Calculated properties

crystal  method  remark  result
Nb<sub>2</sub>AlC(0001) on CaCd<sub>2</sub>Sb<sub>2</sub>(0001)  r2SCAN+rVV10 with HSE06 band edges  this method failed a lab check: a barrier's change between two metals on one substrate  n-SBH 0.51 eV; p-SBH 0.07 eV
BaMg<sub>2</sub>Sb<sub>2</sub>(10-11) with a LaTaO<sub>4</sub>(001) overlayer  r2SCAN+rVV10 with HSE06 band edges  -  VBO (LaTaO<sub>4</sub> relative to BaMg<sub>2</sub>Sb<sub>2</sub>) -4.21 eV; CBO (LaTaO<sub>4</sub> relative to BaMg<sub>2</sub>Sb<sub>2</sub>) -0.37 eV
F-43m BeS(110) on I-42d ZnCN2(110)  r2SCAN+rVV10  -  work of separation W<sub>sep</sub> 0.70 J m-2; minimum atom–atom distance between film and substrate 1.70 Å; interface dipole potential step ΔV 0.39 eV
In<sub>0.5</sub>Al<sub>0.5</sub>As<sub>0.9375</sub>Sb<sub>0.0625</sub>/InAs heterojunction on AlP<sub>0.1875</sub>Sb<sub>0.8125</sub>(001)  HSE06 + spin-orbit coupling  -  CBO (InAs relative to In<sub>0.5</sub>Al<sub>0.5</sub>As<sub>0.9375</sub>Sb<sub>0.0625</sub>) -0.603 eV; VBO (In<sub>0.5</sub>Al<sub>0.5</sub>As<sub>0.9375</sub>Sb<sub>0.0625</sub> relative to InAs) -0.123 eV; computed band gap E<sub>g</sub> of In<sub>0.5</sub>Al<sub>0.5</sub>As<sub>0.9375</sub>Sb<sub>0.0625</sub> 1.035 eV; computed band gap E<sub>g</sub> of InAs 0.308 eV